Computed values

## thallium tantalum fluoride TlTaF6 (space group R-3m)
HSE06 results
calculated energy gap: 6.23 eV

## silver bromide AgBr (space group P63/mmc)
r2SCAN results
calculated energy gap: 1.66 eV
experiment: AgBr (phase not stated): band gap 2.68 eV (indirect, T up to about 10 K)